Calculated properties

[ωB97M-V//ωB97X-D3(BJ)] dissociation of MoCl5(NiPr2)⁻ into MoCl4(NiPr2) and Cl⁻ in the gas phase (remark: not checked against measurements): dissociation energy at 0 K = 1.65 eV
[PBEsol ΔSCF on r²SCAN+rVV10 geometries] bare Si(111) reconstructed 2×2 with adatoms and rest atoms, O atom (in C5H7O2; bonded to C, and to Si of the surface; one of 2 alike) of reacted acetylacetone (enol) (split into C5H7O2 (on Si) and H (on Si)), areal coverage of 0.65 per square nanometer (remark: the real surface's full reconstruction is left out; other products may be lower; less sure, as electrons probably drifted into a level that the hole pulls down): core-level O 1s binding energy (from the vacuum level of the adsorbate-free surface, calibrated to one measured line) = 537.58 eV
[LAK ΔSCF on r²SCAN geometries] amorphous 1:2:1 indium-gallium-zinc oxide, Ga atom (with a share of the trapped electrons; neighbours O at 1.84, 1.89 and 1.91 Å; nearest metal In at 2.85 Å; 1.7 Å from the defect) at an O vacancy (charge 0; the missing O was bonded to 1 In, 1 Ga and 1 Zn; nearest metals Ga at 1.7 Å, In at 1.8 Å, Zn at 1.9 Å, Ga at 3.7 Å and In at 4.0 Å) (remark: not checked against measurements; a learned potential made the glass): core-level Ga 2p binding-energy shift (relative to its element's mean in the defect-free film) = -0.13 eV
[PBEsol] hydroxylated m-ZrO2(001) with 7.5 bridging OH/nm², band of the Mo-O stretch of O bonded to Mo and Zr (one mode per cell) at the reacting site after the step O-H* + MoO2Cl2 → O-MoO2Cl* + HCl, 1.1 nm² supercell (remark: not checked against measurements; the product may have lower forms; rough, from few k-points): infrared intensity (per cell, summed over both in-plane directions) = 430 km/mol
[PBEsol] rutile TiO2 supercell (16 formula units) with 2 Sc and 1 Mo substituting for Ti atoms, lowest-energy configuration found, relaxed to zero stress, space group Cm, parent rutile axes with a ≤ b (remark: not checked against measurements; the rutile cell can't hold a distortion that may lower it; functionals give different space groups; the cell is polar, so this may be a frozen ferroelectric's response; undoped rutile TiO2 comes out much too soft; includes local shifts around the defects): ionic polarization from formal charges = 4.0 μC/cm²
[binary-encounter-Bethe (BEB) theory on G0W0 levels//ωB97X-D3(BJ)] gaseous LaCl2(SMe), name: dichloro(methanethiolato)lanthanum (remark: not checked against measurements): total electron-impact ionization cross section at 10 eV = 0.212 Å², total electron-impact ionization cross section at 12 eV = 1.32 Å², total electron-impact ionization cross section at 15 eV = 4.56 Å², total electron-impact ionization cross section at 20 eV = 9.31 Å², total electron-impact ionization cross section at 30 eV = 15.2 Å², total electron-impact ionization cross section at 50 eV = 19.5 Å²
[r²SCAN] amorphous 1:3:6 indium-gallium-zinc oxide, In atom (with a share of the trapped electrons; neighbours O at 2.18, 2.18, 2.28 and 2.34 Å; nearest metal In at 3.16 Å; 2.04 Å from the defect) at an O vacancy (charge 0; the missing O was bonded to 3 In and 1 Zn; nearest metals In at 2.0 Å, Zn at 2.4 Å, In at 2.5 Å, In at 2.5 Å and In at 3.0 Å) (remark: not checked against measurements; a learned potential made the glass; it may ionize in a larger cell; with the core hole its sign may differ): initial-state In 1s binding-energy shift (relative to its element's mean in the defect-free film) = 0.25 eV, initial-state In 1s binding-energy shift (relative to the same atom without the defect) = -0.03 eV
[transition-state theory on r²SCAN+rVV10] clean InP(111)A-(2×2) surface, reaction Sb(CH3)3(g) → Sb(CH3)2* + CH3* (dissociative adsorption; Sb(CH3)2 goes to the P atom and CH3 to the In atom) at two bonded surface atoms (bare In and bare P), surface cell area 1.80 nm² (remark: this method missed its lab check on barriers; a higher saddle may lie on the way; a spin crossing wasn't calculated; its electronic state is in doubt; the path was followed in a higher electronic state): log10 of the rate of crossing the barrier in s⁻¹ (from the gas at 1 Torr, per free site, 400 °C) = -7.2, log10 of the rate of crossing the barrier in s⁻¹ (from the gas at 1 Torr, per free site, 550 °C) = -5.7, log10 of the rate of crossing the barrier in s⁻¹ (from the gas at 1 Torr, per free site, 700 °C) = -4.7, log10 of the rate constant of crossing the barrier in s⁻¹ (from the adsorbed state, 400 °C) = -0.7, log10 of the rate constant of crossing the barrier in s⁻¹ (from the adsorbed state, 550 °C) = 1.6, log10 of the rate constant of crossing the barrier in s⁻¹ (from the adsorbed state, 700 °C) = 3.2
[r²SCAN+rVV10 in VASP] a single Zn adatom on bare InAs(110) (remark: this method missed its lab check on barriers): hopping diffusion barrier in the easiest direction = 0.487 eV
[r²SCAN+rVV10//rev-vdW-DF2] reaction Ta(N(CH3)2)2* → Ta(N(CH3)2)* + N(CH3)2* on Al-terminated Al3Ta(110) precovered with 17.2 Al per nm², 1.4 nm² surface supercell (remark: the same calculation in rev-vdW-DF2 missed its lab check on clean surfaces' barriers; a lower path, on which other bonds change too, may exist): activation barrier from the adsorbed reactant = 0.99 eV
[harmonic transition-state theory on optB88-vdW//rev-vdW-DF2] the reaction Ni(tmeda)Cl2* → Ni(CH3N(CH2)CH2CH2N(CH3)CH3)Cl2* + H* on Ni/Si-terminated NiSi(111) precovered with 3.9 I per nm², 1.54 nm² cell, tmeda: tetramethylethylenediamine (remark: the same calculation in rev-vdW-DF2 missed its lab check on clean surfaces' barriers; the barrier may be too high, as the path starts above the reactants' lowest state; the barrier may be too low, as DFT didn't follow the whole path; any barrier to entering the layer is left out; may be too fast, as any rise to the separated fragments isn't counted): log10 of the reaction probability per collision from the gas (300 °C, if the layer doesn't block it) = -4.6
[r²SCAN+rVV10] Ge(100)-(2×1), with one H on each dimer atom, F atom (bonded to Ge of the surface; F-surface Ge 1.79 Å) of reacted XeF2 (split into Xe (with no bond to the surface) and 2 × F (on Ge)), coverage 0.78 per nm² (remark: other products may be lower): height above the adsorbate-free surface's top heavy atom = 0.8 Å
[rev-vdW-DF2] bare CoSi2(111), ending in a Si-Co-Si trilayer, ordered monolayer of the thiol C10H5F17S (R-SH → RS* + ½ H2, R = 1H,1H,2H,2H-perfluorodecyl), areal density 3.28 nm⁻², 2-molecule supercell (remark: this kind of calculation missed its lab check): monolayer thickness (from the uncoated surface's top atom to the molecules', not counting H) = 13.2 Å
[HSE06 on r²SCAN geometries] amorphous In-Zn oxide (In:Zn = 1:3), O atom (bonded to 1 In and 3 Zn; 3.38 Å from the defect) at an O vacancy holding one H (charge +1; as H on metal; the missing O was bonded to 1 In and 3 Zn; nearest metals Zn at 1.8 Å, Zn at 2.0 Å, In at 2.4 Å, Zn at 2.5 Å and Zn at 3.0 Å) (remark: such values missed their lab check; a learned potential made the glass): quadrupole coupling C_Q of ¹⁷O = -3.42 MHz
[PBE0-D3(BJ) on r²SCAN+rVV10 geometries] non-crystalline SrTiO3, reaction Ti-O + HF → Ti-F + H-O of one molecule with one Ti-O bond, at one 1.8 Å bond chosen for a low-energy saddle point, where the Ti under attack has 5 O neighbours and the leaving O has 1 Ti and 3 Sr, its other bonds lying at 100°, 100° and 106° to this one (remark: a learned potential made the glass): theoretical gap of the cell at Γ (before the molecule comes) = 5.65 eV
[harmonic transition-state theory on rev-vdW-DF2] reaction Ru(C6H6)(tmm)* → Ru(tmm)* + C6H6* on Ru(0001) precovered with 7.5 NH per nm², 1.59 nm² cell, tmm: trimethylenemethane (remark: this method missed its lab check on clean surfaces' barriers; the layer has a lower arrangement that the search missed; the path may rise further; any barrier to entering the layer is left out; only an estimate, as no saddle converged; may be too fast, as any rise to the separated fragments isn't counted): log10 of the reaction probability per collision from the gas (300 °C, if the layer doesn't block it) = -5.3
[ωB97M-V//ωB97X-D3(BJ)] gas-phase ligand exchange InCl3 + Si(CH3)3(N(CH3)2) → In(N(CH3)2)Cl2 + SiCl(CH3)3: Eckart tunneling factor at the highest transition state (100 °C) = 1, Eckart tunneling factor at the highest transition state (200 °C) = 1, Eckart tunneling factor at the highest transition state (300 °C) = 1, Eckart tunneling factor at the highest transition state (400 °C) = 1
[RPBE] a single Al adatom on W(211) (remark: the same calculation in r2SCAN+rVV10 missed its lab check on metal adatoms): adsorption energy from the free atom (negative if bound) = -4.252 eV
[DLPNO-CCSD(T)/CBS//B3LYP-D4 plus ωB97M-V/SMD solvation] the aqueous cleavage of the Si-C bond of SiF3-CH2F (a cluster model of a low-k film, as made or after a plasma) by HF2⁻, 3 further explicit waters, etchant at 1 mol/L, associative path (remark: this method missed its lab check; no saddle was found, so a constrained structure stands in for it): Gibbs energy of the first transition state relative to the separated reactants (Si-F forms and H transfer, 25 °C) = 30.9 kJ/mol
[r²SCAN+rVV10] hydroxyl-terminated α-Al2O3(0001) (15.3 μ-OH/nm²), band of the symmetric C-H stretch of CH3 bonded to Al (2 modes per cell) at the reacting site after the step O-SiMe3* + AlMe3 → O-AlMe2* + SiMe4 (earlier: SiMe3(NMe2) binds at O-H and loses NMe2 as HNMe2), 1.4 nm² supercell (remark: such values missed their lab check in r2SCAN+rVV10; the product may have lower forms): harmonic wavenumber (intensity-weighted mean) = 2970 cm-1, anharmonic wavenumber (Morse estimate) = 2841 cm-1, harmonic wavenumber with D in place of H = 2137 cm-1
[r²SCAN-D4//ωB97X-D3(BJ)] gas-phase oxidative addition of NH3 to Ir(CH2CHCH2)(CO)3 to form IrH(CH2CHCH2)(NH2)(CO)3 (remark: the same calculation in ωB97M-V missed its lab check on transition metals' reaction enthalpies): reaction enthalpy at 298 K = 81.9 kJ/mol
[DD-PBE0 on HSE06 geometries] bixbyite In2O3, Os-on-In substitution (Os_{In}), charge +2, spin 3/2, on the In site with 6 O at a mean 2.18 Å, about S6 symmetry, nucleus: In with 6 O at 2.11 to 2.24 Å, 3.86 Å from the atom with the most spin, mean of 6 alike: quadrupole coupling eQVzz/h of ¹¹⁵In = -139 MHz, net spin on the atom (in its Voronoi cell) = 0.002 electrons
[harmonic transition-state theory on rev-vdW-DF2] dissociation of adsorbed ZrI into adsorbed Zr and I on the Al-terminated (110) surface of D0₂₃-type ZrAl3 (remark: this method missed its lab check on barriers): log10 of the forward rate constant in s⁻¹ (200 °C) = 2.0, log10 of the forward rate constant in s⁻¹ (300 °C) = 3.8, log10 of the forward rate constant in s⁻¹ (400 °C) = 5.1, log10 of the backward rate constant in s⁻¹ (300 °C, per site at unit coverages) = 9.3
[PBEsol ΔSCF on r²SCAN geometries] rutile GeO2 in P42/mnm, No. 136, Au-on-Ge substitution (Au_{Ge}), charge +1, atom: O with 2 Ge at 1.88 to 1.93 Å and 1 Au at 1.97 Å, 2.0 Å from the defect (remark: such values missed their lab check; less sure, as charge may have moved towards the hole): core-level O 1s binding-energy shift (relative to the perfect crystal) = 0.53 eV
[LAK on r²SCAN geometries] amorphous gallium-zinc oxide (2:1 Ga:Zn), O atom (bonded to 1 Ga and 2 Zn; 2.73 Å from the defect) at an O vacancy with two H 3.4 and 5.8 Å away (charge +2; as one H on metal and a hydroxyl; the missing O was bonded to 2 Ga and 1 Zn; the metals nearest to the vacant site are Ga at 1.7 Å, Ga at 2.0 Å, Zn at 2.2 Å, Ga at 3.3 Å and Zn at 3.4 Å) (remark: such values missed their lab check; a learned potential made the glass; includes a lasting rearrangement of the glass): quadrupole coupling C_Q of ¹⁷O = 4.93 MHz
[r²SCAN] Mg on Ga's site near the interface of Si3N4 on the polar faces of GaN, 0.9 Å into the GaN from interface 1, the Ga face, (0001), of GaN against Si3N4 (remark: one site in one model; shallow levels aren't counted): stable charge with the Fermi level at the VBM of GaN = 0.00 e, stable charge with the Fermi level at the CBM of GaN = -1 e
[HSE06] 4H-SiC, P-Cl pair (P_{Si}–Cl_{C}), 4H polytype, charge -1, spin 1/2, on the hexagonal site of C and the quasi-cubic site of Si, about C1 symmetry, nucleus: C with 4 Si at 1.83 to 1.89 Å, 1.83 Å from the atom with the most spin: principal ¹³C hyperfine value (smallest in size) = 24.5 MHz, principal ¹³C hyperfine value (middle in size) = 24.9 MHz, principal ¹³C hyperfine value (largest in size) = 32.3 MHz, core-polarization part of the isotropic ¹³C hyperfine coupling = -1.04 MHz
[RPBE] diffusion of Ru along the coincidence interface between Cu(111) and Ti-terminated TiN(111), 4:3 heterointerface supercell, azimuthal angle 30°, misfit strain of -2.4% and -2.4% accommodated in TiN (remark: the same calculation in r2SCAN missed its lab check; an idealized interface): activation energy including any defect formation (along [-101]) = 1.59 eV, activation energy including any defect formation (along [1-21]) = 1.59 eV
[RPBE] near-interface V_O, SiO2 on the polar faces of GaN, 3.0 Å into the amorphous SiO2 from interface 1, the Ga face, (0001), of GaN against SiO2, total charge 0, reaction: among the atoms of Si-Si + a free H atom, a step that breaks Ga-O and forms Si-H (remark: one path at one site in one model; a more direct path may be much lower; the start was held apart, and is no minimum; a doubtful saddle; no saddle lies above both ends; not checked against measurements): forward barrier = 0.00 eV
[DD-r²SCAN] MgO in Fm-3m, Na on Mg's site next to Ti on Mg's site, in its lowest form at each charge (remark: the supercell may bias an open shell's anisotropy; not checked against measurements): slope of the formation energy with tensile biaxial strain in the (001) plane (charge -1, Fermi level at the valence band top, minimum over orientations) = -159 meV/%, slope of the formation energy with tensile biaxial strain in the (001) plane (charge -1, Fermi level at the valence band top, maximum over orientations) = -120 meV/%, slope of the formation energy with tensile strain under uniaxial stress along [110] (charge -1, Fermi level at the valence band top, minimum over orientations) = -74 meV/%, slope of the formation energy with tensile strain under uniaxial stress along [110] (charge -1, Fermi level at the valence band top, maximum over orientations) = -53 meV/%
[r²SCAN+rVV10] polar Pca2_1 ZrO2(111) slab between the (0001) faces of two ruthenium electrodes shorted together, 6 cation planes thick, hcp Ru strained to fit the film, abrupt single-domain model, polarization counted from cubic fluorite, with 1/2 N added for each outermost cation at its top interface, polarized away from the top interface, at the interface that the polarization points away from (remark: not checked against measurements): greatest height of the film's O beyond its outermost cations = 1.35 Å
[LDA] B3-type ZnO:Hf with cation-site occupancies of 2.08% Hf and 2.08% compensating vacancies, unstressed, disorder represented by a single Zn46HfO48 quasirandom cell (remark: not checked against measurements): energy relative to the wurtzite phase = 21.1 meV per formula unit